Simulation summary

Task: estimate the LDA result for In2Ga2AsSb3 [Pm].
Answer: calculated band gap Eg 0.00 eV

Task: estimate the LDA result for MgCd3S2Se2 [R3m] (remark: doubtful: it includes the strain energy of another functional's geometry).
Answer: ΔEf -0.73 eV/atom

Q: What does CAM-B3LYP give for Cd4MgS5 [I-4m2]?
A: The calculated band gap Eg is 5.05 eV.

Q: What does PET-OMat-S (machine-learned potential) give for Hf2N2Se [P63/mmc]?
A: The elastic constant C44 is 80.45 GPa, the ν_VRH is 0.299, the longitudinal wave speed cL in a polycrystal is 5.075 km s⁻¹, the isotropic aggregate VS is 2.718 km s⁻¹ and the Debye temperature from elastic wave velocities is 366.0 K.

Q: What does HSE06+D3 give for LiYI4 [P2/m]?
A: The calculated band gap Eg is 3.20 eV.

Q: What does LDA give for AlCl3 [R-3] (under 3 GPa) (remark: without LO-TO splitting)?
A: The maximum zone-center phonon frequency (no LO-TO splitting) is 468 cm⁻¹.

Task: estimate the HSE result for Pb5Mg2S5Se2 [R3m].
Answer: average volume per atom 24.8 Å³/atom

Task: estimate the r²SCAN result for Al3GaS4Te2 [Cm].
Answer: electron effective mass 0.40 m_e

Task: estimate the r²SCAN result for rock-salt ZnO (uniaxially strained by -1.5% along [111], zero transverse strain).
Answer: calculated lowest direct bandgap 3.061 eV
In experiments on unstrained ZnO (wurtzite, P63mc), the band gap is 3.2 eV.

Task: estimate the HSE result for LaRu2GeP [I4mm].
Answer: average volume per atom 17.6 Å³/atom

Q: What does HSE give for KHfO3 [C2/m]?
A: The calculated band gap Eg is 5.52 eV.

Q: What does vdW-DF3-opt2 give for Y2SSeH2 [P-3m1]?
A: The elastic constant C13 is 41.93 GPa, the elastic constant C33 is 176.0 GPa, the elastic constant C44 is 72.91 GPa, the ν_VRH is 0.189, the longitudinal wave speed cL in a polycrystal is 6.020 km s⁻¹ and the isotropic aggregate VS is 3.728 km s⁻¹.

Task: estimate the rVV10 result for BiTeI [C2/m].
Answer: average volume per atom 38.2 Å³/atom

Task: estimate the r²SCAN result for ZnSiPSb [Cc] (-1.5% isotropic strain within the (001) plane) (remark: doubtful).
Answer: static dielectric constant κ 13.6

Task: estimate the SevenNet-0 (machine-learned potential) result for Ti2AgAl8 [P4/mmm] (remark: without LO-TO splitting).
Answer: maximum zone-center phonon frequency (no LO-TO splitting) 294 cm⁻¹

Q: What does r²SCAN give for Na2InAsI6 [R3] (remark: doubtful)?
A: The electron effective mass is 0.47 m_e.